Computed values

With SCAN, we obtain for tetragonal Cs6AgAu3I2 (I4mm, #107) (remark: doubtful: it includes the strain energy of another functional's geometry) a mixing enthalpy with respect to P4/mmm Cs3Au2I and P4/mmm Cs3Ag2I of 1.241 meV/atom.